First-principles data

Calculations on the Va_O–Va_O pair in monoclinic O₂Zr in P2₁/c, no. 14 (charge -1, spin 1/2, on the O site with 4 Zr at a mean 2.21 Å and the O site with 4 Zr at a mean 2.21 Å, about Ci symmetry, nucleus: O with 3 Zr at 2.06 to 2.12 Å, 2.06 Å from the atom with the most spin, mean of 2 alike) with PBEsol on HSE06 geometries yield a Fermi contact hyperfine coupling a_iso of ¹⁷O of 1.63 MHz, a ¹⁷O dipolar hyperfine coupling T (A∥ = a_iso + 2T) of -1.17 MHz and a site spin magnetisation (Voronoi-cell integration) of 0.015 electrons.
Calculations on Sn on Hf's site next to a vacancy of O in monoclinic HfO2 in P21/c (charge +1, spin 1/2, on the O site with 3 Hf at a mean 2.08 Å, about C1 symmetry, nucleus: O with 3 Hf at 2.06 to 2.09 Å, 3.54 Å from the atom with the most spin) with DD-PBE0 on HSE06 geometries (remark: this charge is never the stable one) yield a Fermi contact hyperfine coupling a_iso of ¹⁷O of -7.29 MHz, a ¹⁷O dipolar hyperfine coupling T (A∥ = a_iso + 2T) of -2.17 MHz and a site spin magnetisation (Voronoi-cell integration) of 0.029 electrons.
With DD-PBE0 on HSE06 geometries, we obtain for the Va_O–Va_O pair in A-La₂O₃ (charge -3, spin 3/2, on the O site with 4 La at a mean 2.39 Å and the O site with 4 La at a mean 2.39 Å, about C2h symmetry, nucleus: O with 4 La at 2.31 to 2.42 Å, 2.4 Å from the atom with the most spin, mean of 4 alike) (remark: the ground state is unsure) a Fermi contact hyperfine coupling a_iso of ¹⁷O of -1.18 MHz, a ¹⁷O dipolar hyperfine coupling T (A∥ = a_iso + 2T) of 1.07 MHz, a C_Q(¹⁷O) of 1.16 MHz and a site spin magnetisation (Voronoi-cell integration) of 0.136 electrons.
Calculations on the Zn_Ga–Zn_Ga pair in GaInO₄Zn in P2/m, no. 10 (Ga and Zn ordered in rows, charge +1, spin 3/2, about Cs symmetry, nucleus: O with 2 Ga at 1.91 to 2.15 Å and 2 Zn at 1.98 to 2.01 Å, 4.32 Å from the atom with the most spin, mean of 2 alike) with DD-PBE0 on HSE06 geometries yield a Fermi contact hyperfine coupling a_iso of ¹⁷O of -4.13 MHz, a ¹⁷O dipolar hyperfine coupling T (A∥ = a_iso + 2T) of -4.42 MHz and a site spin magnetisation (Voronoi-cell integration) of 0.075 electrons.
Calculations on the Al_Si–C_Si pair in α-quartz O₂Si in P3₂21, no. 154 (charge +1, spin 1, about C1 symmetry, nucleus: O with 1 Si at 1.61 Å and 1 Al at 1.69 Å, 3.37 Å from the atom with the most spin) with r2SCAN on HSE06 geometries (remark: in a test radical the isotropic part was over 25% off the all-electron value) yield a Fermi contact hyperfine coupling a_iso of ¹⁷O of -9.95 MHz and a ¹⁷O dipolar hyperfine coupling T (A∥ = a_iso + 2T) of -10.1 MHz.
Calculations on a vacancy of Hf next to a vacancy of O in HfSiO4 in I41/amd (charge -3, spin 1/2, about Cs symmetry, nucleus: O with 1 Si at 1.58 Å and 1 Hf at 1.97 Å, 3.5 Å from the atom with the most spin, mean of 2 alike) with HSE06 yield a Fermi contact hyperfine coupling a_iso of ¹⁷O of -3.47 MHz, a ¹⁷O dipolar hyperfine coupling T (A∥ = a_iso + 2T) of -1.32 MHz, a C_Q(¹⁷O) of -3.74 MHz, an EFG asymmetry parameter η of 0.57, a site spin magnetisation (Voronoi-cell integration) of 0.014 electrons and a l = 1 component of the spin population in the atom's PAW sphere of 0.005 electrons.
With DD-PBE0 on HSE06 geometries, we obtain for Va_O in rutile O₂Ti in P4₂/mnm, no. 136 (charge 0, spin 1, about C1 symmetry, nucleus: O with 3 Ti at 1.88 to 2.03 Å, 2.03 Å from the atom with the most spin) a Fermi contact hyperfine coupling a_iso of ¹⁷O of 2.64 MHz, a ¹⁷O dipolar hyperfine coupling T (A∥ = a_iso + 2T) of -1.23 MHz and a site spin magnetisation (Voronoi-cell integration) of 0.012 electrons.
Calculations on In_Al in corundum (Al₂O₃) (charge +1, spin 1/2, about C1 symmetry, nucleus: O with 4 Al at 1.89 to 2.10 Å, 2.39 Å from the atom with the most spin) with r2SCAN on HSE06 geometries (remark: in a test radical the isotropic part was over 25% off the all-electron value) yield a Fermi contact hyperfine coupling a_iso of ¹⁷O of -47.5 MHz and a ¹⁷O dipolar hyperfine coupling T (A∥ = a_iso + 2T) of -51.2 MHz.
With DD-PBE0 on HSE06 geometries, we obtain for Fe on Hf's site in HfZrO4 in Pc (polar orthorhombic phase, Hf and Zr in alternate (001) planes, charge -1, spin 5/2, about C1 symmetry, nucleus: O with 1 Fe at 2.10 Å, 2 Zr at 2.13 to 2.29 Å and 1 Hf at 2.23 Å, 2.1 Å from the atom with the most spin) a Fermi contact hyperfine coupling a_iso of ¹⁷O of -9.10 MHz, a ¹⁷O dipolar hyperfine coupling T (A∥ = a_iso + 2T) of -2.39 MHz, a C_Q(¹⁷O) of 1.13 MHz and a site spin magnetisation (Voronoi-cell integration) of 0.085 electrons.
With PBEsol on HSE06 geometries, we obtain for N on O's site in alpha-quartz GeO2 in P3121 (charge 0, spin 1/2, about C1 symmetry, nucleus: O with 2 Ge at 1.74 to 1.75 Å, 2.98 Å from the atom with the most spin) a Fermi contact hyperfine coupling a_iso of ¹⁷O of 0.90 MHz, a ¹⁷O dipolar hyperfine coupling T (A∥ = a_iso + 2T) of -4.36 MHz, a C_Q(¹⁷O) of -7.30 MHz and a site spin magnetisation (Voronoi-cell integration) of 0.024 electrons.
With DD-PBE0 on HSE06 geometries, we obtain for Cu on Zn's site in wurtzite ZnO in P63mc (charge +1, spin 1, about C1 symmetry, nucleus: O with 1 Cu at 1.91 Å and 3 Zn at 1.99 to 2.02 Å, 1.91 Å from the atom with the most spin) a Fermi contact hyperfine coupling a_iso of ¹⁷O of -6.44 MHz, a ¹⁷O dipolar hyperfine coupling T (A∥ = a_iso + 2T) of 5.27 MHz and a site spin magnetisation (Voronoi-cell integration) of 0.119 electrons.
With r2SCAN on HSE06 geometries, we obtain for the Va_Mg–Hᵢ pair in MgO in Fm3̄m, no. 225 (charge +1, spin 1, about Cs symmetry, nucleus: O with 6 Mg at 2.08 to 2.14 Å, 5.11 Å from the atom with the most spin, mean of 2 alike) (remark: HSE06, which gave the structure, may spread the hole too far; in a test radical the isotropic part was over 25% off the all-electron value) a Fermi contact hyperfine coupling a_iso of ¹⁷O of -1.97 MHz and a ¹⁷O dipolar hyperfine coupling T (A∥ = a_iso + 2T) of -3.01 MHz.
Calculations on the Nᵢ–Oᵢ pair in 4H-CSi (4H polytype, charge +2, spin 1/2, about Cs symmetry, nucleus: O with 1 C at 1.43 Å and 2 Si at 1.71 to 1.74 Å, part of the defect, 2.11 Å from the atom with the most spin) with HSE06 yield a Fermi contact hyperfine coupling a_iso of ¹⁷O of -0.59 MHz, a ¹⁷O dipolar hyperfine coupling T (A∥ = a_iso + 2T) of -2.11 MHz, a C_Q(¹⁷O) of 8.88 MHz, an EFG asymmetry parameter η of 0.74, a site spin magnetisation (Voronoi-cell integration) of 0.013 electrons and a l = 1 component of the spin population in the atom's PAW sphere of 0.009 electrons.
Calculations on Va_O in N₂OSi₂ in Cmc2₁, no. 36 (charge -1, spin 1/2, about C1 symmetry, nucleus: O with 2 Si at 1.63 Å, 3.64 Å from the atom with the most spin) with DD-PBE0 on HSE06 geometries yield a Fermi contact hyperfine coupling a_iso of ¹⁷O of -9.54 MHz, a ¹⁷O dipolar hyperfine coupling T (A∥ = a_iso + 2T) of -3.61 MHz, a C_Q(¹⁷O) of -4.86 MHz and a site spin magnetisation (Voronoi-cell integration) of 0.040 electrons.
With DD-PBE0 on HSE06 geometries, we obtain for Ni_Ga in β-Ga₂O₃ (charge 0, spin 1/2, on the Ga site with 6 O at a mean 2.00 Å, about C1 symmetry, nucleus: O with 2 Ga at 1.85 to 1.96 Å and 1 Ni at 1.91 Å, 1.91 Å from the atom with the most spin) a Fermi contact hyperfine coupling a_iso of ¹⁷O of -15.0 MHz, a ¹⁷O dipolar hyperfine coupling T (A∥ = a_iso + 2T) of 1.64 MHz, a C_Q(¹⁷O) of 6.77 MHz and a site spin magnetisation (Voronoi-cell integration) of -0.017 electrons.